compound & space group & functional & enthalpy of formation [eV/atom] \\
\hline
PbBe$_{15}$Se$_{8}$S$_{8}$ & Fmm2 & r²SCANh & -0.98 \\